Crystal; Method; Remark; Energy relative to the free gas (at the transition state for passing through) [eV]; Adsorption energy (in its physisorption well, negative if bound) [eV]; Barrier to pass through the sheet from its physisorption well [eV]
one N2 molecule on a substrate-free single-layer h-BN nanosheet with a triangular N-centered tetravacancy lined by 6 O atoms in place of the original rim atoms; r2SCAN+rVV10; r2SCAN+rVV10 missed its lab check on the few such cases measured; 0.72; -0.149; 0.87
one CH4 molecule on free-standing nanoporous graphene (a C10 unit of two fused rings removed, 8 edge atoms each passivated by one H); r2SCAN+rVV10; r2SCAN+rVV10 missed its lab check on the few such cases measured; 0.43; -0.155; 0.59